When the barium iridium oxide Ba4Ir2O9 [P321, No. 150] is calculated with r2SCAN (remark: the magnetic order is undecided), the total magnetic moment per atom is 0.0 μ_B/atom.
When C6H5N3 [P21/c, No. 14] is calculated with diffusion Monte Carlo on cohesion (with LDA's fixed nodes, against r2SCAN), the diffusion Monte Carlo correction to the cohesive energy is -0.03 eV atom⁻¹.
We ran r2SCAN on D022-Al3Mg and found that its bulk elastic modulus is 75 GPa.
We ran r2SCAN+U on V2Si2O7 [P-1, No. 2] and found that its lowest energy among non-FM spin configurations, referenced to FM is -1 meV per magnetic atom.
We ran r2SCAN+U on the magnesium mercury selenide MgHg2Se3 [Imm2, No. 44] and found that its calculated density is 6.46 g/cm3 and its formation energy with respect to competing phases is 17 meV per atom.
When the lithium scandium chloride Li5ScCl8 [Cmmm, No. 65] is calculated with r2SCAN, the shear modulus is 15 GPa and the E is 37 GPa.
When ZnGeAsP [I212121] is calculated with r2SCAN+rVV10, the bulk elastic modulus is 80 GPa.
When NiV2Te2O10 [P-1] is calculated with PBEsol+DMFT at 600 K, the magnetic-ion character at the poorer band edge in DMFT, set to 0 if gapless or if a wide band determines the gap is 1 %.
When the (001) facet of ordered Ba0.5Sr0.5CuO2 [P4/mmm, No. 123] is calculated with r2SCAN, the work function φ is 1.2 eV.
We ran r2SCAN on intermetallic YNiGa [Pnma, No. 62] and found that its mean atomic volume is 18 A^3/atom.
When LiBSe2 [I-42d, No. 122] is calculated with r2SCAN, the ΔHf is -0.7 eV atom⁻¹.
When Mn3GeO6 [R3, No. 146] is calculated with r2SCAN, the shear modulus is 69 GPa and the E is 185 GPa.
We ran HSE06 on the lanthanum tin telluride La2SnTe [I41/amd, No. 141] and found that its calculated Eg is 0.0 eV.
We ran the RPA on the volume (on r2SCAN's orbitals) on intermetallic Zr3Co8In [P3m1, No. 156] and found that its RPA equilibrium volume is 13.93 A^3/atom.
We ran r2SCAN+rVV10 on BiTl2SbTe4 [R-3m, No. 166] and found that its bulk elastic modulus is 35 GPa.
We ran HSE06 on Ag2GaAlS4 [I-4] and found that its calculated Eg is 2.7 eV.
When RaSbO2Cl [Cmcm, No. 63] is calculated with r2SCAN+rVV10, the calculated density is 6.30 g/cm3, the formation energy with respect to competing phases is -56 meV per atom and the cohesive energy Ec is 4.63 eV atom⁻¹.
We ran r2SCAN+U+rVV10 on the gallium vanadium oxide GaV3O9 [C2/c, No. 15] and found that its shear modulus is 29 GPa and its E is 70 GPa.
We ran r2SCAN on intermetallic Ti2MoCu [P4/mmm, No. 123] and found that its ΔHf is -0.1 eV atom⁻¹.
When the (02-21) surface of delta-Ni2Al3 [P-3m1] (no spin) is calculated with r2SCAN, the γ_surf is 2.0 J/m2.
We ran r2SCAN on the strontium beryllium nitride Sr2BeN2 [C2/m, No. 12] and found that its total magnetic moment per atom is 0.0 μ_B/atom.
We ran r2SCAN+U on chromium(III) fluoride [R-3c, No. 167] and found that its total magnetic moment per atom is 0.0 μ_B/atom.
We ran r2SCAN+rVV10 on the rubidium telluride Rb2Te2 [Pbam, No. 55] and found that its ΔHf is -1.0 eV atom⁻¹.
We ran r2SCAN+rVV10 on CsPOS2 [Immm, No. 71] and found that its mean atomic volume is 29 A^3/atom.